When Fr3AlCl6 in P21/c, No. 14 is calculated with r²SCAN+rVV10, the cell volume per atom is 34.3 Å³/atom.